First-principles data

At the r²SCAN+rVV10 level, ThRaO$_{3}$ [Pm$\bar{3}$m] shows a formation energy of -3.57 eV atom⁻¹.

According to a hydrogen-like model (on r²SCAN's band mass), the Ba$_\text{Cs}$ defect in CsF [P6$_{3}$/mmc] (remark: a hydrogen-like estimate) has an E$_{C}$ − E$_{D}$ (HSE06) of 0.10 eV and an ionisation energy of the defect's deepest level with respect to the nearer band edge (HSE06) of 0.10 eV.

According to r²SCAN, Cu₂CdTiO₄ [I-42m] has a density of 6.23 g cm⁻³, an energy of cohesion of 4.65 eV atom⁻¹ and a density of states at the Fermi energy of 0.134 per eV per atom.

At the r²SCAN level, Sc$_{3}$ON$_{2}$ [C2/m] shows a surface energy for the energetically favored orientation and termination of 1.40 J/m².

According to r²SCAN, Hf$_{2}$NaN$_{3}$ [P$\bar{3}$m1] has a K$_{0}$ of 146 GPa.

At the r²SCAN level, AlInCu$_{2}$Pt$_{2}$Hf$_{2}$ [P$\bar{4}$m2] shows a density of 12.95 g cm⁻³, an E$_{compound}$ − E$_{competing}$ phases of 39 meV per atom, an energy of cohesion of 5.44 eV atom⁻¹ and a density of states at the Fermi energy of 0.36 per eV per atom.

According to HSE06 (on a learned potential's structures, which DFT didn't relax again where its forces were small, with any size correction from that potential's own relaxations, and in HSE06's lattice), LiTiSiO4 [Cmcm] has a lowest barrier to long-range interstitial Cu migration with the HSE06 hybrid functional of 1.01 eV.

According to r²SCAN+U, V$_{3}$Sr$_{3}$Ba$_{2}$O$_{13}$ [P6$_{3}$/m] has a density of 4.32 g cm⁻³ and an E$_{compound}$ − E$_{competing}$ phases of 36 meV per atom.

According to r²SCAN, Al$_{2}$Ru$_{3}$Mg$_{2}$ [I4/mmm] has an atomic volume of 15.0 Å³/atom.

At the r²SCAN level, a (112)-oriented TaMgLaSrO$_{6}$ surface [P2$_{1}$] shows a γ$_{surf}$ of 1.35 J/m².

According to r²SCAN, Cd$_{2}$TeSe [R3m] has a density of 5.60 g cm⁻³, an E$_{compound}$ − E$_{competing}$ phases of 20 meV per atom and an energy of cohesion of 2.38 eV atom⁻¹.

At the r²SCAN level, AlNi$_{4}$Gd [Cmmm] shows a formation energy of -0.47 eV atom⁻¹.

At the derived from HSE06, and from the study of doping limits (r²SCAN, against HSE06's band edges) level, BeMgLiSi$_{2}$B$_{11}$ [Cmc2$_{1}$] shows an energy difference between the n-type and p-type doping limits of 0.08 eV.

According to r²SCAN, SnInRh [Fmmm] has a formation energy of -0.39 eV atom⁻¹.

According to evGW0 from r²SCAN, Hf$_{3}$Sc$_{4}$S$_{12}$ [C2/m] has an evGW0 direct band gap of 3.21 eV.

According to r²SCAN, Rb2Hg2PdI8 [C2/m] has an ε$_{∞}$ (r2SCAN) of 4.83.

At the r²SCAN level, Mo$_{2}$TaC$_{3}$ [P6$_{3}$/mmc] shows a magnetization M of 0.00 μB/atom.

According to r²SCAN, TaLu$_{3}$O$_{7}$ [P2$_{1}$/c] has a magnetization M of 0.00 μB/atom.

According to HSE, Al$_{2}$GaInTe$_{6}$ [P2$_{1}$] has a formation energy of -0.50 eV atom⁻¹.

According to G₀W₀@r²SCAN, TlAsO$_{3}$ [R$\bar{3}$] has a computed fundamental band gap from G₀W₀ of 3.98 eV.

According to r²SCAN, Zn15Hf16GeO48 [R3] has an atomic volume of 11.6 Å³/atom.

At the r²SCAN level, a (11$\bar{2}$0)-oriented Nb$_{4}$GaSe$_{8}$ surface [R3m] (remark: on (11−20), nearest to Nb) shows a final-state energy for CH$_{4}$ dissociation onto adjacent sites (r2SCAN) of 0.76 eV.

According to r²SCAN, a (310)-oriented Ti$_{4}$HfN$_{4}$ surface [I4/m] has a γ$_{surf}$ of 1.61 J/m².

At the band alignment in G0W0 (on r²SCAN's bands) level, the (001) surface of CsAl3Sb2Te2 [P42/mmc] shows a G₀W₀ ionisation potential (IP) of 2.53 eV and an EA (G0W0, most stable surface) of 0.32 eV.